First-principles data

Calculations on C13H10N2O3 [P-1, triclinic] with r2SCAN+rVV10 yield an energy above the hull (EAH) of 314 meV/atom, an E_coh of 5.18 eV atom⁻¹ and a density ρ of 1.56 g/cc.
Calculations on AtTe2Tl5 [I4/mcm, tetragonal] with r2SCAN+rVV10 yield an energy above the hull (EAH) of 0.0 meV/atom, a density ρ of 8.85 g/cc and a ΔEf with SOC of -0.343 eV atom⁻¹.